DFT results

PBEsol+DMFT predicts that a Co atom occupying a Cu lattice site in AgCu$_{2}$PSe$_{4}$ (space group I$\bar{4}$2m) (1 in 8) has a largest local d moment surviving at long times in the paramagnet of 1.902 μ_B and a maximum instantaneous local moment of a d shell of 1.992 μ_B.